First-principles data

r2SCAN with semicore states gives an O atom (bonded to 2 Ga and 2 Zn at 1.86 to 2.29 Å) in amorphous InGaZnO4 of low density (5.53 g/cm³) (defect-free, quenched sample 3) (remark: such values missed their lab check; a learned potential made the glass) a ¹⁷O C_Q of -2.29 MHz.